First-principles data

At the GGA-PBEsol level, Si randomly substituted for Al in rhodium aluminide (RhAl) (space group Pm-3m, no. 221) (c = 2.8/100 per lattice site, or 6% relative to Al sites only) shows a typical distance from Si to the nearest Si of 4.35 Å, a typical distance from Si to the nearest Al of 2.98 Å, a typical distance from Si to the nearest Rh of 2.51 Å, a typical distance from Al to the nearest Al of 2.95 Å, a typical distance from Al to the nearest Rh of 2.57 Å and a typical distance from Rh to the nearest Rh of 2.97 Å. At the GGA-PBEsol level, random vacancies on the Si sublattice of dicobalt silicide (Co2Si) (space group Pnma, no. 62) (defect concentration 9% on the Si sublattice, 3.1 per 100 sites overall, FM starting configuration) shows a typical distance from Si to the nearest Si of 3.02 Å, a typical distance from Si to the nearest Co of 2.26 Å and a typical distance from Co to the nearest Co of 2.43 Å.